Crystal; Space group; Method; Remark; Result
Cd8Zn3HgS2Se10; P1; RPBE; doubtful: it includes the strain energy of another functional's geometry; formation energy -0.63 eV/atom
Si2GeS6; C2; PET-OMAD-S+D3(BJ) (machine-learned potential); -; atomic volume 20.4 Å³ per atom